Computed values

## amorphous oxide with a metal composition of In:Ga:Zn = 1:4:1, O atom (bonded to 1 In and 2 Ga; 3.94 Å from the defect) at interstitial H (charge +1; as a hydroxyl; nearest metals Zn at 2.4 Å, Ga at 2.5 Å, Ga at 2.5 Å, In at 2.7 Å and In at 2.8 Å)
r²SCAN results
remark: not checked against measurements; a learned potential made the glass; without the cell's charged background, about 0.2 eV higher per unit of positive charge; with the core hole its sign may differ
O 1s XPS binding energy shift (initial-state approximation) referenced to the mean of all O sites in the defect-free film: -0.31 eV
initial-state O 1s core-level binding energy shift relative to the same atom in the defect-free structure: 0.16 eV